First-principles data

Mn_6/SiO$_{2}$(101) (α-cristobalite, 2.4 OSiMe3 nm⁻², 2.4 OH nm⁻²)
functional: r2SCAN+rVV10
remark: this method missed its lab check; reactions weren't searched for, so a lower one may exist
energy of a form that breaks surface bonds, relative to the lowest intact form: -1.67 eV

a 3-atom Mg cluster on monolayer 1T-PtSe2
functional: r2SCAN+rVV10
remark: this method missed its lab check; reactions weren't searched for, so a lower one may exist
energy of a form that breaks surface bonds, relative to the lowest intact form: -4.29 eV